According to GGA-PBEsol, tetragonal Pb2TiHfO6 (#99) has a harmonic average of the effective mass of holes over crystal directions of 0.512 m_e.

According to AM05, tetragonal SiS2 (I-42d) (+2.25% uniaxial strain along [110], other dimensions held) has an energy difference ΔE with respect to the unstrained lattice of 1.339 meV per atom and a uniaxial stress (+ tensile, − compressive) of 0.838 GPa.

At the LAK level, zinc-blende germanium carbide (remark: doubtful: it includes the strain energy of another functional's geometry) shows a relative energy E_rel (reference: R3m structure) of -1.00 meV per atom.

At the HSE06+D3(BJ) level, monoclinic TaNb2Te6H3 (#8) shows an enthalpy of formation of -0.59 eV/atom.

At the HSE06+D3(BJ) level, MgTaVO2F8 (Cm) shows a calculated band-gap energy of 4.25 eV.

At the r²SCAN+rVV10 level, litharge (lead(II) oxide) (+0.8% uniaxial strain along [100]) shows a c lattice constant of 5.011 Å, a crystallographic density Dx of 9.346 g/cc, an average nearest-neighbour interatomic distance of 2.310 Å, a minimum distance from O to its nearest neighbors of 2.310 Å, a longest O–neighbour distance in the first coordination sphere of 2.320 Å and an average Poisson strain of -0.406 %. Experimentally, unstrained PbO (litharge, P4/nmm) has a density of 9.14 g/cm³ (printed as specific gravity). Experimentally, unstrained PbO (red, tetragonal, P4/nmm) has c = 5.01 Å (X-ray diffraction).

At the HSE06 level, LuHfNO2 (I212121) shows a mean atomic volume of 12.8 Å^3/atom.

According to r²SCAN+rVV10, trigonal SnVS3Se (#156) has a crystallographic density Dx of 4.504 g/cc, an average nearest-neighbour interatomic distance of 2.501 Å, a lattice parameter along the a axis of 3.539 Å, a c lattice constant of 11.72 Å and a ⟨dNN⟩ (V site, 6-fold coordination) of 2.427 Å.

At the LDA level, YScCTe (P-6m2) shows a mean atomic volume of 19.0 Å^3/atom.

At the N12 level, tetragonal TiZrMo2Si2 (#107) shows an electronic DOS in a window of about ±0.2 eV centered on the Fermi energy of 0.578 states/eV per atom.

According to PET-OMat-S (machine-learned potential), rhombohedral CaZn3Se3Te (#160) has a mean atomic volume of 27.9 Å^3/atom.

According to PET-OMAD-S (machine-learned potential), hexagonal Zr2HfN (#194) has a bulk modulus K of 122 GPa.

At the HSE06 level, monoclinic Na2Tl2Se5S (#8) shows a calculated band-gap energy of 1.23 eV.

At the LDA level, rhombohedral Sn5SSe3Te (#160) shows a mean atomic volume of 26.1 Å^3/atom.

At the optB86b-vdW level, triclinic Hf2TiSeS5 (#1) (remark: doubtful: it includes the strain energy of another functional's geometry) shows an energy of mixing ΔE_mix (reference states: Hf2TiSe6 and Hf2TiS6, both in space group R-3) of 0.813 meV per atom.

At the WC level, hexagonal LuIn2GaO6 (#187) shows a calculated band-gap energy of 1.47 eV.